Simulation summary

r2SCAN meta-GGA run on ThCr2Si2-type Ir2YSi2 finished: root-mean-square band velocity at EF = 5.74 10⁵ m/s, plasma frequency for light polarized along a = 3.86 eV, plasma energy along the b direction = 3.86 eV, c-axis plasma energy ħω_p = 5.47 eV
r2SCAN meta-GGA run on CeNiPb [Pnma] finished: root-mean-square band velocity at EF = 1.75 10⁵ m/s, plasma frequency for light polarized along a = 1.44 eV, plasma energy along the b direction = 2.23 eV, c-axis plasma energy ħω_p = 1.80 eV
r2SCAN meta-GGA run on Rh4GaSi3 [R3] finished: root-mean-square band velocity at EF = 2.82 10⁵ m/s, plasma frequency for light polarized along a = 3.01 eV, plasma energy along the b direction = 3.01 eV, c-axis plasma energy ħω_p = 3.09 eV
r2SCAN meta-GGA run on Fe3Co4Si [I4/mmm] finished: root-mean-square band velocity at EF = 8.04 10⁵ m/s, plasma frequency for light polarized along a = 5.76 eV, plasma energy along the b direction = 5.76 eV, c-axis plasma energy ħω_p = 5.55 eV
r2SCAN meta-GGA run on Cu2PtSc3 [P-3m1] finished: root-mean-square band velocity at EF = 4.32 10⁵ m/s, plasma frequency for light polarized along a = 4.17 eV, plasma energy along the b direction = 4.17 eV, c-axis plasma energy ħω_p = 4.25 eV
r2SCAN meta-GGA run on AlCuSm [P-62m] finished: root-mean-square band velocity at EF = 3.21 10⁵ m/s, plasma frequency for light polarized along a = 2.67 eV, plasma energy along the b direction = 2.67 eV, c-axis plasma energy ħω_p = 3.65 eV
r2SCAN meta-GGA run on face-centered cubic Ni finished: root-mean-square band velocity at EF = 4.61 10⁵ m/s, plasma frequency for light polarized along a = 7.81 eV, plasma energy along the b direction = 7.81 eV, c-axis plasma energy ħω_p = 7.81 eV
r2SCAN meta-GGA run on Al4MnGd [Pmma] finished: root-mean-square band velocity at EF = 3.84 10⁵ m/s, plasma frequency for light polarized along a = 2.75 eV, plasma energy along the b direction = 2.66 eV, c-axis plasma energy ħω_p = 2.68 eV
r2SCAN meta-GGA run on Mn4FeAl5 [P4/mmm] finished: root-mean-square band velocity at EF = 3.31 10⁵ m/s, plasma frequency for light polarized along a = 2.96 eV, plasma energy along the b direction = 2.96 eV, c-axis plasma energy ħω_p = 3.26 eV
r2SCAN meta-GGA run on NiPrGe [I41md] finished: root-mean-square band velocity at EF = 3.02 10⁵ m/s, plasma frequency for light polarized along a = 3.18 eV, plasma energy along the b direction = 3.18 eV, c-axis plasma energy ħω_p = 2.90 eV
r2SCAN meta-GGA run on Al2Cu3Ce [Cmmm] finished: root-mean-square band velocity at EF = 3.68 10⁵ m/s, plasma frequency for light polarized along a = 3.76 eV, plasma energy along the b direction = 3.47 eV, c-axis plasma energy ħω_p = 3.82 eV
r2SCAN meta-GGA run on HfCu2Al5 [I4/mmm] finished: root-mean-square band velocity at EF = 8.05 10⁵ m/s, plasma frequency for light polarized along a = 6.09 eV, plasma energy along the b direction = 6.09 eV, c-axis plasma energy ħω_p = 3.91 eV